| Formula | Case | Method | Shortest Rh_ads–Rh_surf distance [Å] | Shortest C–Rh bond length between adsorbate and surface [Å] | Largest C-C bond length inside the adsorbate [Å] | Largest Rh-C bond length inside the adsorbate [Å] |
|---|---|---|---|---|---|---|
| Rh(EtCp)(chd) adsorbed on Rh(211) precovered with 11.2 H per nm² | 1.78 nm² cell, chd: 1,3-cyclohexadiene | rev-vdW-DF2 | 2.70 | 2.13 | 1.53 | 2.30 |